Experimentally, unstrained CdF2 (Fm-3m) has an electron mass of 0.4 m_e. Calculations on CdF2 [Pnma] (+2% biaxial strain in the (010) plane) with BEEF-vdW yield a CBM effective mass of 0.36 m_e.

Calculations on La$_2$AgAuO$_4$ [No. 2] (+2% uniaxial strain along [010]) with r2SCAN-L yield a CBM effective mass of 0.66 m_e.

Calculations on Cs$_2$AgBiCl$_6$ double perovskite [No. 225] (-0.75% biaxial strain in the (001) plane) with HSE yield a CBM effective mass of 0.37 m_e.

Calculations on CCl3F3Pb [C2/m] with r2SCAN+D3(BJ) yield a CBM effective mass of 1.71 m_e.

With GGA-PBEsol, we obtain for Cd6S5Se [R3m] (at 1 GPa) a CBM effective mass of 0.10 m_e.

Calculations on LuAuO$_2$ [No. 166] with AK13 yield a CBM effective mass of 0.65 m_e.

With PBEsol+D3(BJ), we obtain for Cd$_5$HgS$_3$Se$_3$ [No. 156] (remark: doubtful: the gap is so narrow that the bands may be inverted) a CBM effective mass of 0.05 m_e.

With HSE06+D3, we obtain for C$_7$H$_4$Cl$_2$O [No. 4] (+3% biaxial strain in the (001) plane) (remark: doubtful: the result may have an error that comes from the set-up or the analysis) a CBM effective mass of 4.38 m_e.

Calculations on W$_4$SeTe$_7$ [No. 156] with rev-vdW-DF2 (remark: doubtful) yield a CBM effective mass of 0.52 m_e.

Calculations on TiSHCl [No. 160] with r2SCAN+D3(BJ) yield a CBM effective mass of 1.66 m_e.

Calculations on CsNaPdSi$_2$ [No. 187] with HSE12 yield a CBM effective mass of 0.36 m_e.

Calculations on Sr$_4$ZnCdSi$_4$O$_2$S$_{12}$ [No. 81] (+3% uniaxial strain along [100]) with HSE yield a CBM effective mass of 0.36 m_e.

Calculations on MgMn$_2$Hg$_2$Te$_5$ [No. 8] with WC yield a CBM effective mass of 0.05 m_e.

Calculations on Cs$_3$TaO$_4$ [No. 44] with LDA+U yield a CBM effective mass of 0.49 m_e.

With r²SCAN, we obtain for Ga$_2$Al$_4$P$_3$As$_3$ [No. 6] (-1.5% biaxial strain in the (001) plane) a CBM effective mass of 0.33 m_e.

Calculations on S [No. 14] (at 2 GPa) with GLLB-SC (remark: doubtful) yield a CBM effective mass of 1.25 m_e.